Computed values

transition-state theory on ωB97M-V//r2SCAN+rVV10 run on amorphous HfO₂ with a surface F density of 6.7 nm⁻², reaction HfCl4 → HfCl3* + Cl*, A = 1.19 nm², P = 10 Pa (remark: r2SCAN+rVV10 missed its lab check on sticking probabilities; a lower path may exist; an unconfirmed saddle; includes a rearrangement of the surface; one patch of a glass that a learned potential made; the product can fall back, so it assumes a further step that takes 1 s; the saddle may be that of another motion; the slab has a lower form; with estimated vibrations) finished: common logarithm of the net per-site reaction rate in s⁻¹ at 150 °C, competition from other reactions ignored = -0.3, common logarithm of the net per-site reaction rate in s⁻¹ at 250 °C, competition from other reactions ignored = -0.2, common logarithm of the net per-site reaction rate in s⁻¹ at 350 °C, competition from other reactions ignored = -0.2, common logarithm of the net per-site reaction rate in s⁻¹ at 450 °C, competition from other reactions ignored = -0.4